Simulation summary

HISS run on hydrogen interstitial near the heterointerface of an amorphous SiO2 film on amorphous InGaZnO4, 0.3 Å into the amorphous SiO2 from interface 2, bonded to 1 O at charge +1, bonded to 1 In + 1 Zn at charge -1 (remark: one site in one model; one charge is only metastable; the H stays a proton, with its electrons on the stack's own atoms; a charge may be bound only by the small cell; the same calculation in HSE06 missed its lab check) finished: (0/-1) charge transition level above the VBM of amorphous InGaZnO4 = 3.74 eV
r2SCAN meta-GGA run on substitutional aluminum (Al_Ga) with additional fluorine near the a-Al2O3/a-InGaZnO4 heterointerface, 0.4 Å into the amorphous InGaZnO4 from interface 1 (remark: one site in one model; the glass itself may hold the carrier; includes a wider rearrangement of the stack; the same calculation in HSE06 missed its lab check) finished: (+1/-1) charge transition level above the VBM of amorphous InGaZnO4 = 0.59 eV
TASK run on O-deficient site (V_O) with added H close to the a-HfO2/a-InGaZnO4 interface, 1.1 Å into the amorphous HfO2 from interface 1 (remark: one site in one model; one charge is only metastable; the passivant doesn't stay bonded at the defect; a nearby site is lower; a lower state of another sort isn't counted; includes a wider rearrangement of the stack; the same calculation in HSE06 missed its lab check) finished: (+3/+1) charge transition level above the VBM of amorphous InGaZnO4 = 2.99 eV